Calculated properties

formula  case  functional  remark  result
hydroxylated α-cristobalite SiO2(101) with 4.9 single silanols per nm²  reaction O-SiMe3* + OH → O-SiMe2(OH)* + Me (ligand's substitution by a radical; following O-H* + SiMe3(NMe2) → O-SiMe3* + HNMe2; the grafted Si is bonded to one O of the surface), 1.63 nm² cell  ωB97M-V//r²SCAN+rVV10  not checked against measurements; other bonds change too  reaction energy (from the separated reactants to the separated products) -1.68 eV; reaction energy (from the separated reactants to the adsorbed products, before desorption) -1.92 eV; desorption energy of the gaseous product 0.24 eV
amorphous organosilicate dielectric (SiCOH) containing one -CH3 group per silicon atom (simulated as Si22C22O33H66)  reaction Si-CH3 + NH3 → Si-NH2 + CH4 of one molecule with one Si-CH3 bond, at one 1.85 Å bond picked as typical, with the attacked Si bonded to 3 O and 1 C, and the leaving C to 3 H and 1 Si at angles of 110°, 111° and 112° to the bond  rev-vdW-DF2 on r²SCAN+rVV10 geometries  the same calculation in r2SCAN+rVV10 missed its lab check on reaction energies; the glass is a bond-switching model  reaction energy (from the free gas and the empty glass, with the by-product removed to the gas, negative if favourable) -0.64 eV
decomposition of surface-bound CH3C(CH3)(O)N to surface-bound CH3C(CH3)O and nitrogen adatom on Cu(111)  -  rev-vdW-DF2  not checked against measurements  reaction energy (each species adsorbed separately) 0.74 eV
amorphous HfO2 film surface with an areal OH density of 6.7/nm²  reaction O-H* + Hf(OtBu)4 → O-Hf(OtBu)3* + tBuOH (Hf(OtBu)4 = tetrakis(tert-butoxo)hafnium) at a full inhibitor layer of butylphosphonic acid (bound by BuPO3H2 + OH* → PC4H10O3* + H2O; 3.3 per nm²), less one molecule per cell,, 1.19 nm² cell  optB88-vdW//r²SCAN+rVV10  not checked against measurements; a surface atom is drawn up, over an unknown barrier; one patch of a glass that a learned potential made  reaction energy (from the separated reactants to the adsorbed products) -1.22 eV
Si(100)-2×1:H, with a single H on every dimer atom  reaction GeH4 → GeH3* + H* (opening one of the surface's Si-Si bonds), 1.18 nm² cell  r²SCAN+rVV10  not checked against measurements  reaction energy (from the separated reactants to the adsorbed products) -0.29 eV
reaction Ru(cymene)(tmm)* → Ru(cymene)* + tmm* on Ru(0001)  cymene: p-cymene, tmm: trimethylenemethane  RPBE//rev-vdW-DF2  this method puts whole depositions too far uphill  reaction energy (each species adsorbed separately) -3.28 eV
surface reaction CH2CNH* → CH2CN* + H* on the Si-terminated IrSi(011) surface (axes b < a < c)  -  r²SCAN+rVV10//rev-vdW-DF2  not checked against measurements  reaction energy (each species adsorbed separately) 0.42 eV
CHCHC* dissociation into CHC* and CH* on Mo(321)  -  rev-vdW-DF2  not checked against measurements  reaction energy (each species adsorbed separately) -0.34 eV
amorphous Al2O3 film surface with an areal OH density of 7.2/nm²  reaction O-H* + SiH3Cl → O-SiH3* + HCl, 1.11 nm² cell  HSE06-D3(BJ)//r²SCAN+rVV10  not checked against measurements; one patch of a glass that a learned potential made; other bonds change too; the slab has a lower form  reaction energy (from the separated reactants to the adsorbed products) -0.75 eV; reaction energy (from the separated reactants to the separated products) -0.49 eV; desorption energy of the gaseous product 0.26 eV
a-Si3N4 surface bearing 4.3 NH2 groups and 4.3 NH groups per nm²  reaction N-H* + Hf(OtBu)4 → N-Hf(OtBu)3* + tBuOH (Hf(OtBu)4 = tetrakis(tert-butoxo)hafnium), 2.33 nm² cell  HSE06-D3(BJ)//r²SCAN+rVV10  not checked against measurements; its edge-sharing tetrahedra may be unusually reactive; one patch of a glass that a learned potential made; the slab has a lower form  reaction energy (from the separated reactants to the adsorbed products) -1.39 eV; reaction energy (from the separated reactants to the separated products) -0.77 eV; desorption energy of the gaseous product 0.62 eV
the reaction CHNCHC* → CCHNC* + H* on Co/Si-terminated CoSi(100)  -  rev-vdW-DF2  not checked against measurements  reaction energy (each species adsorbed separately) 0.49 eV
Al(N(CH3)2)I* → Al(N(CH3)2)* + I* on the Al-terminated γ-TiAl(110) surface  -  RPBE//rev-vdW-DF2  this method puts whole depositions too far uphill  reaction energy (each species adsorbed separately) 0.73 eV